Computed values

formula  symmetry  system  method  remark  result
C2 Mn1 Y1  #63  spins up-down-up-down  PBEsol  -  mean atomic volume 11.6 Å³/atom
Ir1 Ni2 Ta1  #123  -  RPA@PBEsol  doubtful: it includes the strain energy of another functional's geometry  enthalpy of formation -0.46 eV atom⁻¹
As4 C2 Cl1 F1 La2  #6  -  N12  doubtful: the gap is so narrow that the bands may be inverted  direction-averaged hole mass mh (harmonic mean) 0.500 m_e
Hf1 S2  #166  -  MS0  -  theoretical direct band gap 2.150 eV
Cu2 F7 Zn2  #12  -  PBEsol  -  mean atomic volume 13.7 Å³/atom
Co1 Cu1 Ni1 Ti1  #216  -  HSE06  doubtful: a missing or small moment may come from starting with too little spin, or none  mean atomic volume 11.9 Å³/atom
FeCo4Pt  P6/mmm  +3% shear strain between [0001] and [11-20]  optB88-vdW  -  electronic DOS in a window of about ±0.2 eV centered on the Fermi energy 0.850 states/eV per atom; spin polarization P close to the Fermi level -67.87 %; largest local spin magnetic moment μ_spin 2.655 μ_B
Cu2 La1 Na1 Sb2  #164  -  PBEsol+D3(BJ)  -  electronic DOS in a window of about ±0.2 eV centered on the Fermi energy 0.141 states/eV per atom